First-principles data

Q: What does r2SCAN+rVV10 give for the hexagonal WN(10-10)/monoclinic BiS2(10-1) interface?
A: The shortest distance across is 2.33 Å and the interface dipole is 0.18 eV.

Q: What does r2SCAN+rVV10 give for the CsCl-type LiTl(110)/rhombohedral RhF3(01-12) interface?
A: The shortest distance across is 1.77 Å and the interface dipole is -4.13 eV.